Computed values

pyrochlore Lu2Mn2O7 was studied in r²SCAN+U, where its average self-force constant of Lu equals 215 N/m, its average self-force constant of Mn equals 432 N/m and its average self-force constant of O equals 226 N/m.
Within DFT-r2SCAN, tetragonal Ga2Hf (I41/amd) is found to have a % change in a per 1% change in cell volume of 0.31 and a Δc/c (%) per 1% ΔV/V of 0.37.
Within r²SCAN and r²SCAN+rVV10, tetragonal MgSe2Zn (I-42d) is found to have an ε_∞ of 5.17, an ionic dielectric constant ε_ion of 2.70, a refractive index of 2.27, a n_max − n_min of 0.019, a below-bandgap Fresnel reflectance of 0.151 and an electronic part of the polarisability (α_el) of 13.4 Å³ per formula unit.
Hole carriers in tetragonal Ag2CuTaTe4 (P-42m) was studied in r²SCAN + spin-orbit coupling, where its S (300 K, doping 1e+18 cm⁻³) equals 436 μV K⁻¹, its S (300 K, doping 1e+19 cm⁻³) equals 245 μV K⁻¹, its S (300 K, doping 1e+20 cm⁻³) equals 107 μV K⁻¹ and its S (300 K, doping 1e+21 cm⁻³) equals 41 μV K⁻¹.
Within DFT-r2SCAN, orthorhombic LiMg2N4Re (Pmn21) is found to have a single-axis rms displacement u_rms (Li, 298 K) of 0.114 Å, a single-axis rms displacement u_rms (Mg, 298 K) of 0.082 Å, a single-axis rms displacement u_rms (Re, 298 K) of 0.061 Å and a single-axis rms displacement u_rms (N, 298 K) of 0.082 Å.
triclinic La2LiO6V (P-1) was studied in DFT-r2SCAN, where its single-axis rms displacement u_rms (Li, 0 K) equals 0.081 Å, its single-axis rms displacement u_rms (La, 0 K) equals 0.033 Å, its single-axis rms displacement u_rms (V, 0 K) equals 0.039 Å and its single-axis rms displacement u_rms (O, 0 K) equals 0.060 Å.
Dy3ReO7 (C2221) (at 600 K) was studied in DFT-r2SCAN, where its wavenumber below which modes carry 50% of the heat in a polycrystal with 100 nm grains equals 57 cm-1 and its wavenumber below which modes carry 90% of the heat in a polycrystal with 100 nm grains equals 264 cm-1.
Within DFT-r2SCAN, tetragonal B4Y (P4/mbm) (temperature: 600 K) is found to have a cubic force at classical thermal amplitudes (% of harmonic) of 18, a four-phonon share of heat-carrying phonon scattering in per cent of 7 and a percentage contribution of tunneling to thermal conductivity of 4.